Calculated properties

When In3PAs2 (I-4m2) is calculated with r2SCAN, the CBM effective mass is 0.03 mₑ.